First-principles data

gas-phase dissociative electron attachment e⁻ + AlF3(PMe3) → AlF2(PMe3) + F⁻ | B2GP-PLYP-D3(BJ)//ωB97X-D3(BJ) (remark: not checked against measurements) | thermodynamic threshold (T = 0 K): 3.73 eV